Zn$_4$RhIrSr$_2$ [Amm2], under +1.12% shear between [001] and [100] by r²SCAN+SOC => DOS within ~0.2 eV of E$_F$ 0.499 states/eV per atom
Mg2GeO4 [Imma] by r2SCAN => electron band mass 0.38 mₑ
SnCd$_2$Pb$_2$Se$_5$ [C2/m] by HSE06 => mean distance d$_{avg}$ of the 4 nearest atoms from the Sn site 2.979 Å
VOBr2 [Immm], spins ferromagnetic by HSE06+D3(BJ) => magnetic moment per atom 0.2 Bohr magnetons per atom
PtCoMnHf [Pmmm], (001) biaxial strain, ε = -1% by PBEsol => cell parameter a 3.624 Å, lattice parameter b 3.829 Å, length of lattice vector c 4.087 Å, mass density 14.27 g/cm^3, average nearest-neighbor distance ⟨d$_{NN}$⟩ 2.636 Å, minimum distance from Mn to its nearest neighbors 2.636 Å
MgPbSnSe3 [P3m1], on the lattice of MgPbSnS3 by MACE-MPA-0 (machine-learned potential) => C$_{44}$ 54.21 GPa, Poisson's ratio from the Hill-averaged bulk and shear moduli 0.349, polycrystalline longitudinal sound velocity 4.106 km/s, isotropic aggregate V$_S$ 1.980 km/s, θ$_D$^el 231.7 K
β-cristobalite SiO$_2$ [I-42d], (100) biaxial strain, ε = +1.2% by PBEsol (remark: doubtful: two programs disagree under PBEsol) => harmonic mean of the directional hole effective masses 3.319 mₑ
IrCo [Pm-3m] by PBEsol (remark: not the ground state) => DOS within ~0.2 eV of E$_F$ 2.000 states/eV per atom, mean Fermi speed 2.647 10⁵ m/s, degree of spin polarisation around E$_F$ -29.07 %, C$_{11}$ 144.3 GPa, C$_{12}$ 337.7 GPa, C$_{44}$ 218.6 GPa
SnIn$_7$Pt$_4$Rh$_2$ [Pm], uniaxially strained by -1.6% along [100] by r²SCAN+SOC => DOS within ~0.4 eV of E$_F$ 0.454 states/eV per atom
Nb3V3Fe2 [Fmmm], Fmmm order with 50% unlike pairs by RPA@r²SCAN => configurational energy relative to the ordered Fmmm structure containing 75% unlike pairs -13.29 meV atom⁻¹
PbFI, sheet by LDA => calculated smallest direct gap 2.635 eV
Mn$_2$NbZrGe$_2$ [P4mm], constrained to the ZrNbV$_2$Ge$_2$ lattice by PBEsol => magnetic moment per atom 0.7 Bohr magnetons per atom
Pt$_4$Zr$_2$HfGe$_2$Si$_2$ [Immm] by SOGGA => ΔH$_f$ -1.0 eV atom⁻¹
TaAs$_2$ [C2/m], under +2.25% shear between [010] and [001] by r2SCAN => strain energy E$_s$ 3.021 meV atom⁻¹, shear stress 2.381 GPa
Al$_2$Co$_3$ [R-3m] by BLYP => DOS within ~0.2 eV of E$_F$ 1.083 states/eV per atom, degree of spin polarisation around E$_F$ -68.49 %, largest local spin magnetic moment μ$_{spin}$ 0.854 μ_B
Hg$_6$Pd [R-3m] by PET-OMat-S (machine-learned potential) => minimum optical phonon frequency ω$_{min}$ at the Γ point (imaginary modes negative) 10.15 cm⁻¹